DFT results

Within HISS, MnCoFe6Pt2Ni6 in Cm, no. 8 is found to have a theoretical band gap of 0.00 eV.
Mg2V3O8 in C2/m, no. 12 (+3% (001) biaxial strain) was studied in GGA-PBEsol, where its density of states within about 0.4 eV of the Fermi level equals 0.310 states/eV per atom, its spin polarisation near the Fermi level equals 49.97 %, its largest spin moment on one atom equals 0.861 μB, its energy relative to the unstrained cell equals 10.71 meV/atom and its mean in-plane stress, positive in tension equals 5.861 GPa.
cesium iodate (CsIO3) in R3m, no. 160 (-1.6% (0001) biaxial strain) was studied in GGA-PBEsol, where its lowest optical phonon at the zone centre (negative if imaginary) equals 82.50 cm⁻¹.
Ti2Ru6C in Fm-3m, no. 225 was studied in GGA-PBEsol, where its density of states within about 0.2 eV of the Fermi level equals 0.976 states/eV per atom.
Hf2ZrPbO8 in P-42m, no. 111 was studied in mBEEF, where its hole mass (harmonic mean over directions) equals 1.673 m_e and its median energy of the optical transitions equals 8.312 eV.
Ti5WRu4 in P4/mmm, no. 123 was studied in vdW-DF3-opt2, where its density of states within about 0.2 eV of the Fermi level equals 0.481 states/eV per atom.
Within r²SCAN, Zr2MnIr2CuAl2 in Fmm2, no. 42 is found to have a volume of 15.2 Å³/atom.
Within AM05, NbPt7 in Fm-3m, no. 225 is found to have a theoretical band gap of 0.00 eV.
PtZrSnSe6 in P312, no. 149 was studied in rev-vdW-DF2, where its lowest optical phonon at the zone centre (negative if imaginary) equals -75.92 cm⁻¹.
Ag2CuAl2 in I4/mmm was studied in HISS, where its volume equals 15.8 Å³/atom.
BaCaZnSe3 in Cm was studied in MACE-MPA-0 (machine-learned potential), where its shear modulus (Hill average) equals 13.69 GPa, its Young's modulus (Hill average) equals 35.31 GPa, its highest zone-centre vibration of the computed cell equals 222.0 cm⁻¹, its energy relative to the Cmcm order equals 83.82 meV/atom, its Poisson's ratio (Hill average) equals 0.290 and its longitudinal speed of sound in a polycrystal equals 3.191 km/s.
Within GGA-PBEsol, IrAlO4 in Pmmm, no. 47 (Pmmm configuration, 50% heteroatomic pairs) is found to have a density of states within about 0.4 eV of the Fermi level of 0.396 states/eV per atom, a spin polarisation near the Fermi level of -2.84 %, a shear modulus (Hill average) of 113.2 GPa, a Young's modulus (Hill average) of 294.7 GPa, a highest zone-centre vibration of the computed cell of 792.4 cm⁻¹ and a largest spin moment on one atom of 0.204 μB.